formula	case	functional	remark	result
N at the Σ9 symmetric tilt GB in bcc Mo with boundary plane (221) and tilt axis [1$\bar{1}$0]	at interstitial sites, 1.12 atoms nm⁻² of solute	LAK + Landauer transport	the same calculation in r2SCAN missed its lab check on pure metals' clean boundaries; may not be converged	specific resistance added to the clean boundary's 0.042 fΩ m²; specific resistance 0.986 fΩ m²; mean electron reflection probability 53.2 %; Landauer conductance per area 0.5391 ×10¹⁵ S/m²
bare Ru(0001)	(cyclopentadienyl)tris(dimethylamido)hafnium adsorbed on a full inhibitor layer of benzaldehyde (bound by benzaldehyde → C7H5O* + ½ H2; 2.5 per nm²), less one molecule per cell,, 1.57 nm² cell	optB88-vdW//r2SCAN+rVV10	not checked against measurements	molecular adsorption energy (negative if bound) -1.28 eV
Ge(001)-(2×1):H at an in-plane strain of −1.5%	reaction H* + H* → H2(g) (recombinative desorption; both atoms leave one Ge atom) with both atoms from the first of two neighbouring top atoms that aren't dimerised (GeH-H and GeH-H), A = 2.48 nm² per surface cell	r2SCAN+rVV10	not checked against measurements	reaction energy (to the separated products) 0.88 eV; reaction energy (to the adsorbed products, before desorption) 1.04 eV
SiHBr3 adsorbed on Si-terminated NbSi2(10-12)	-	detailed balance with unit sticking on optB88-vdW//rev-vdW-DF2	the same calculation in rev-vdW-DF2 missed its lab check on binding energies; some starts fell apart, so it may be short-lived	log10 of the desorption rate constant in s⁻¹ (200 °C) 11.2; log10 of the desorption rate constant in s⁻¹ (300 °C) 12.1; log10 of the desorption rate constant in s⁻¹ (400 °C) 12.7